RbY20Ge18Te2 (Cmmm) by r2SCAN => mass density 5.71 g/cc, energy relative to competing phases 44 meV atom⁻¹, cohesive energy per atom 4.85 eV atom⁻¹, D(E$_F$) 0.47 per eV per atom